Calculated properties

Cu-site Ag at the symmetric tilt grain boundary with (101) boundary plane and [010] tilt axis in θ-CuAl2, one solute atom per 0.92 nm² by r2SCAN (remark: not checked against measurements; a lower structure of the clean boundary exists) => Rice-Wang change in the work of separation per solute atom (negative if embrittling) (solute at its most stable site on either fracture surface) -0.59 eV, change in the work of separation per area (solute at its most stable site on either fracture surface) -0.10 J/m², free-surface segregation energy from a substitutional site in bulk CuAl2 (negative if bound) (solute at its most stable site on either fracture surface) -0.81 eV
methyl-functionalized amorphous SiO2 (model of SiOCH) with 2.8 Si-CH3/nm² and 1.4 OH/nm², RuO4 adsorbed on a full inhibitor layer of 1,3-dimethylimidazol-2-ylidene (bound by IMe + H* → C5H9N2*; 0.7 per nm²), 1.45 nm² cell, gas at 10 Pa by transition-state theory on rev-vdW-DF2//r²SCAN+rVV10 (remark: not checked against measurements; one patch of a glass that a learned potential made; the slab may have a lower form; with estimated vibrations) => log10 of the equilibrium fractional coverage by the intact molecule, ignoring reactions (250 °C) -8.9
W(110)/m-HfO2(010)/W(110) stack with 5.6 extra O atoms per nm², added Al atom (bonded to 6 O at 1.89 to 2.00 Å; 3.0 Å into the monoclinic HfO2(010) from the electrode's outer plane) at Al on Hf's site (3.0 Å into the monoclinic HfO2(010) from the electrode's outer plane) in a stack by r2SCAN (remark: one small model of the interface) => Bader charge of Al (ground state) 2.60 e, gain of electrons on the atom with a core hole (in the bands within about 1 eV of the Fermi level) 0.02
Pca21-phase ZrO2 doped with 12.5% Y and 6.25% Ge (cation-site basis) and containing 3.12% compensating O vacancies (O-site basis), stress-free, one quasi-random Zr26Y4Ge2O62 cell, single domain, axis 1 the long one and 3 along the polarization as counted from fluorite by LDA (remark: not checked against measurements; the polar phase is strongly distorted) => piezoelectric constant d31 9.2 pm/V, piezoelectric constant d32 -3.4 pm/V, piezoelectric constant d15 3.3 pm/V, piezoelectric constant d24 14.3 pm/V
reaction Rh(acac)(cod)* → Rh(CH3C(O)CHC(CH2)O)(cod)* + H* on Rh(111) precovered with 5.7 NH per nm², 1.57 nm² cell, acac: acetylacetonate, cod: 1,5-cyclooctadiene by harmonic transition-state theory on optB88-vdW//rev-vdW-DF2 (remark: the same calculation in rev-vdW-DF2 missed its lab check on clean surfaces' barriers; may be too fast, as any rise to the separated fragments isn't counted) => log10 of the forward rate constant in s⁻¹ (200 °C) -4.7, log10 of the forward rate constant in s⁻¹ (300 °C) -2.0, log10 of the forward rate constant in s⁻¹ (400 °C) -0.1
otherwise hydrogen-terminated 4H-SiC(000-1) surface with steps one bilayer high, reaction Cl* + H* → HCl(g) (recombinative desorption) at an atom of a step's edge and a top atom bonded to it (Si-Cl and C-H), 2.62 nm² cell by transition-state theory on ωB97M-V//r²SCAN+rVV10 (remark: r2SCAN+rVV10 missed its lab check on barriers; the products lie above the transition state; the saddle may be that of another motion) => log10 of the rate constant of crossing the barrier in s⁻¹ (1100 °C) 1.8, log10 of the rate constant of crossing the barrier in s⁻¹ (1350 °C) 3.9, log10 of the rate constant of crossing the barrier in s⁻¹ (1600 °C) 5.4
aqueous reaction in which H2O2 combined with NH3 oxidizes the silicon–silicon bond of SiH(SiH3)2-SiH3 (a molecular model of silicon), 3 further explicit waters, etchant at 1 mol/L, its parts already together, multistep oxidation by LC-ωPBE-D3(BJ)/SMD//B3LYP-D4 (remark: this method missed its lab check) => Gibbs energy barrier at 25 °C (largest rise from the reactants or any minimum reached first) 114.4 kJ/mol, log10 of the Eyring rate per bond in s⁻¹ (25 °C, 1 mol/L of preassociated etchant) -7.3
a-InGaZnO4 with 6.9 OH/nm², reaction O-H* + O-Mg(C5H5)* → (O)2Mg* + CpH (later ligand exchange; following O-H* + MgCp2 → O-Mg(C5H5)* + CpH; the grafted Mg is bonded to one O and one OH of the surface), 1.16 nm² cell by rev-vdW-DF2//r²SCAN+rVV10 (remark: r2SCAN+rVV10 missed its lab check on barriers; may be largely strain; one patch of a glass that a learned potential made) => activation barrier 0.46 eV, reverse barrier (from the adsorbed products) 0.33 eV, overall barrier (largest rise from any state to a later one, desorption included) 0.87 eV
zero-bias junction of FE Hf0.5Zr0.5O2(001) (Pca2_1) with Ti-terminated TiN(111) on both sides, 8 cation planes thick, ordered alloy, rock-salt TiN strained to fit the film, abrupt single-domain model, polarization counted from cubic fluorite, with 1 O removed for each outermost cation at its top interface, at the bottom electrode by PBEsol on r²SCAN+rVV10 geometries (remark: the same calculation in r2SCAN+rVV10 missed its lab check; a band edge is near the Fermi level in r2SCAN+rVV10, so carriers may spill into the film; includes any change in the interface's bonding) => change in the electron barrier on polarization switching (pointing away from the electrode minus toward it) 0.25 eV
a-HfO2 between ruthenium (0001) contacts, O atom (bonded to 4 Hf at 2.18 to 2.33 Å; 2.2 Å from the defect's centre; 4.6 Å into the amorphous HfO2 from the electrode's outer plane) at an O vacancy (3.3 Å into the amorphous HfO2 from the electrode's outer plane) in a stack by LAK ΔSCF on r²SCAN geometries (remark: atoms' shifts narrowly missed their lab check; one small model of the interface; the stack has a lower, rebuilt form; the oxide's binding energies are probably too high) => core-level O 1s binding energy (from the Fermi level, calibrated to one measured line) 531.08 eV
amorphous HfO2 with 6.7 OH per nm², reaction O-H* + HfCp2Me2 → O-Hf(C5H5)2Me* + CH4 (HfCp2Me2 = bis(cyclopentadienyl)dimethylhafnium), 1.19 nm² cell by optB88-vdW//r²SCAN+rVV10 (remark: r2SCAN+rVV10 missed its lab check on barriers; one patch of a glass that a learned potential made) => activation barrier (from the adsorbed state) 0.88 eV, transition-state energy (relative to the separated reactants) -0.46 eV
bare (111)-oriented iridium surface, Si atom (in Cl2Si; bonded to 2 Cl, and to 3 Ir of the surface) of reacted Si2Cl6 (split into Cl2Si (on Ir), Cl3Si (on Ir) and Cl (on Ir)), coverage 0.98 per nm² by r²SCAN ΔSCF on r²SCAN+rVV10 geometries (remark: not checked against measurements; other products may be lower) => core-level Si 2p3/2 binding-energy shift (relative to Si bonded to 3 Cl and Si in gaseous Si2Cl6, after adding the adsorbate-free surface's work function) -3.18 eV, initial-state part of the Si 2p3/2 shift (relative to Si bonded to 3 Cl and Si in gaseous Si2Cl6, after adding the adsorbate-free surface's work function) -0.43 eV, final-state (screening) part of the Si 2p3/2 shift (relative to Si bonded to 3 Cl and Si in gaseous Si2Cl6, after adding the adsorbate-free surface's work function) -2.75 eV
TiSi2(131) surface step SiH2F2(ad) → SiHF2(ad) + H(ad) (Strukturbericht C54, Si/Ti-terminated, cell edges a < b < c) by RPBE//rev-vdW-DF2 (remark: not checked against measurements) => reaction energy (each species adsorbed separately) -0.44 eV
bare (110)-oriented molybdenum surface, F atom (bonded to 3 Mo of the surface; one of 2 alike) of reacted hexafluorobutadiene (split into C4F4 (on Mo) and 2 × F (on Mo)), coverage 0.89 per nm² by PBEsol ΔSCF on r²SCAN+rVV10 geometries (remark: its lab check passed, but had no case like this; other products may be lower) => core-level F 1s binding energy (from the Fermi level, calibrated to one measured line) 684.67 eV
Cu_Ni defect 0.3 Å beneath the Ni/Si-terminated (111) surface of NiSi, axes b < a < c by RPBE on rescaled rev-vdW-DF2 geometries (remark: the same calculation in rev-vdW-DF2 missed its lab check on pure metals) => substitution energy (Cu taken from solid Cu, Ni returned to ferromagnetic solid Ni) 0.83 eV, segregation energy (from the like site 4.0 Å deep, negative if this site is favored) -0.40 eV
Si-Si bond scission by HF(aq) in Si(SiH3)(SnH3)(OH)-SiH3 (a molecular model of SiGeSn), 3 further explicit waters, etchant at 1 mol/L, associative path by ωB97M-V/SMD//B3LYP-D4 (remark: this method missed its lab check) => electronic energy of the reactant complex relative to the separated reactants -34.2 kJ/mol, electronic energy of the first transition state relative to the separated reactants (Si-F forms and 2 H transfers) 0.1 kJ/mol, electronic energy of the intermediate relative to the separated reactants (adduct) -16.4 kJ/mol, electronic energy of the product complex relative to the separated reactants -132.4 kJ/mol
B4 ZnO, Y_Zn, charge +1, atom: O with 4 Zn at 2.00 to 2.06 Å and 1 Y at 2.97 Å, 3.0 Å from the defect by r²SCAN ΔSCF (remark: such values missed their lab check) => core-level O 1s binding-energy shift (relative to the perfect crystal) 0.57 eV, initial-state part of the O 1s shift (relative to the perfect crystal) 0.68 eV, final-state (screening) part of the O 1s shift (relative to the perfect crystal) -0.11 eV
oxidative addition PtCl2(CO)2(g) + HCl(g) → PtHCl3(CO)2(g) by PW6B95-D3(BJ)//ωB97X-D3(BJ) (remark: the same calculation in ωB97M-V missed its lab check on activation energies) => activation enthalpy at 298 K (from separated reactants, singlet path) 204.0 kJ/mol
gas-phase reaction In(NMe2)2(OH) → In(NMe2)2 + OH by ωB97M-V//PBE0-D3(BJ) in PySCF (remark: not checked against measurements) => bond dissociation enthalpy at 298 K 360.4 kJ/mol
adsorbed SiH2Cl2 on a bare α-Al2O3 (0001) surface, coverage 0.73 per nm², intact by RPBE-D3//r²SCAN+rVV10 (remark: not checked against measurements; at best metastable, as a reacted form is lower in r2SCAN+rVV10) => adsorption energy (negative if bound) -0.79 eV
a free-standing (111) film of 5 cation layers cut from polar orthorhombic (Pca21) ZrO2, polar axis c, with 1 × (O added as a peroxide) on each face per 46 Å² cell by one-shot HSE06 on r²SCAN+rVV10 orbitals and geometries (remark: not checked against measurements; includes the effect of the field from its faces' net charge; it may have no barrier to the lower form; only metastable) => excess energy per surface area (mean of both faces, relative to the crystal and free O2 at 0 K) 1.416 J/m², energy relative to the bulk monoclinic (P21/c) phase and free O2 at 0 K 466.8 meV per cation, energy change from the bare film (per O added as a peroxide, taking up O2, negative if favorable) 0.487 eV
scission of the Si-N bond of Si(OH)3-NH2 (a Si3N4 model cluster) by OH⁻ in aqueous solution, 1 further explicit water, etchant at 1 mol/L, associative path by LC-ωPBE-D3(BJ)/SMD//B3LYP-D4 (remark: this method missed its lab check; with so few waters the separated reactants lie too high, so the etchant seems too reactive; ωB97M-V's Si-N barriers are far below those from measured etch rates) => Gibbs energy barrier at 25 °C (largest rise from the reactants or any minimum reached first) 49.8 kJ/mol, log10 of the Eyring rate per bond in s⁻¹ (25 °C, 1 mol/L of etchant) 4.1
bare (111)-oriented copper surface, O atom (bonded to H, and to 3 Cu of the surface) of intact adsorbed OH, coverage 1.14 per nm² by r²SCAN ΔSCF on r²SCAN+rVV10 geometries => core-level O 1s binding energy (from the Fermi level, calibrated to one measured line) 531.16 eV
(0001) facet of a graphite crystal, one impact of a neutral 5 eV Ar atom, incident at 45° from the normal, on a line that passes 1.42 Å from C at the top and 0.43 Å from C at the top, slab at 0 K by r²SCAN molecular dynamics (remark: the total energy wasn't well conserved; one trajectory, not a mean) => greatest recoil energy of any of the slab's C atoms 0.43 eV